{"formula": "NbTi3O8", "sg": "C2/m", "case": "+2.4% uniaxial strain along [100]", "xc": "DFT (PBE)", "max. atomic spin moment m_s [μB]": 0.091, "ΔE vs. the undeformed cell [meV/atom]": 2.717, "uniaxial stress (tension positive) [GPa]": 3.431}